DFT results

reaction HI* → H* + I* on Ru(0001) precovered with 1.9 (MeCp) per nm², simulation cell of 1.59 nm² in the surface plane; harmonic transition-state theory on r2SCAN+rVV10//rev-vdW-DF2 (remark: the same calculation in rev-vdW-DF2 missed its lab check on clean surfaces' barriers; any barrier to entering the layer is left out); log10 of the reaction probability per collision from the gas (300 °C, if the layer doesn't block it) 0.0
*(CH3)2NNH2 → *CH3N(CH2)NH2 + *H on PF3*-precovered Ir(111), 2.9 PF3* nm⁻², simulation cell of 1.03 nm² in the surface plane; harmonic transition-state theory on optB88-vdW//rev-vdW-DF2 (remark: the same calculation in rev-vdW-DF2 missed its lab check on clean surfaces' barriers; any barrier to entering the layer is left out; may be too fast, as any rise to the separated fragments isn't counted); log10 of the reaction probability per collision from the gas (300 °C, if the layer doesn't block it) 0.0